Computed values

We ran RPBE on rescaled PBEsol geometries on the (210) surface plane of RuAl (space group Pm-3m) (unreconstructed, vicinal to (110), second lowest-energy edge termination in PBEsol at midway chemical potentials, whose least coordinated atom is Ru with 8 neighbours, with 0.5 fewer Al atoms per period than the crystal and its terraces would have) (remark: not checked against measurements) and found that its workfunction is 4.27 eV.